Calculated properties

Q: What does PBEsol give for TaRuN2 in P321?
A: The volume is 10.9 Å³ per atom.

Task: estimate the HSE06 result for Y6Zn3AlGa2 in Immm (uniaxial strain ∥ [001]: +2.4%).
Answer: volume 23.3 Å³ per atom

Q: What does PET-OMat-S (machine-learned potential) give for MgTaCo2 in P4/mmm (+1.6% (001) biaxial strain)?
A: The volume is 14.5 Å³ per atom.

Task: estimate the HSE06 result for GeSb2S4 in R-3m (-3% (0001) biaxial strain, out-of-plane dimension fixed).
Answer: computed band gap 0.59 eV

Q: What does GFN1-xTB (tight binding) give for GaAl2As3 in I-4m2 (uniaxial strain ∥ [001]: +2%)?
A: The energy relative to the unstrained cell is 1.434 meV/atom and the uniaxial stress, positive in tension is 1.040 GPa.

Q: What does r2SCAN give for SrAl2C2 in P-3m1 (+1% (0001) biaxial strain, out-of-plane dimension fixed)?
A: The computed smallest direct gap is 1.700 eV.

Task: estimate the r²SCAN+rVV10 result for CsKIn2Pb2 in P4mm.
Answer: formation energy -0.31 eV per atom

Task: estimate the HSE06 result for KLaS2 in R-3m (-3% uniaxial strain along [1-100]) (remark: without LO-TO splitting).
Answer: highest zone-center phonon 250 cm⁻¹

Q: What does OFR2 give for AlInNb2O8 in P2?
A: The formation energy is -2.62 eV per atom.

Q: What does HSE06 give for AuZn5 in P-62m (-0.5% (0001) biaxial strain)?
A: The computed band gap is 0.00 eV.

Q: What does PET-OMAD-S (machine-learned potential) give for BaMgCu2 in C2/m?
A: The volume is 24.2 Å³ per atom.

Task: estimate the rSCAN result for open-framework Si (Si24).
Answer: computed band gap 0.64 eV
As measured, it has a band gap of 1.35 eV (Si24, quasi-direct).

Q: What does PBEsol give for ZrRhPtPd in Pmmm?
A: The phonon-limited resistivity at 300 K is 18.1 μΩ cm.

Q: What does PET-OMAD-S (machine-learned potential) give for InGaAl2N4 in Cm?
A: The elastic Debye temperature is 593.9 K.

Q: What does r²SCAN+rVV10+SOC give for PbHg2ZnS4 in I-42m?
A: The computed smallest direct gap is 1.464 eV.

Q: What does mBJ give for K2CuIrH6 in P-3m1?
A: The electron effective mass is 0.90 electron masses.